DFT results

We ran r2SCAN+U on MnAlO$_{3}$(OH) in Pmn2$_{1}$, No. 31 and found that its magnetic moment is 0.00 μB/atom. We ran PBE on CsCl-type GdCu and found that its magnetic moment is 0.00 μB/atom.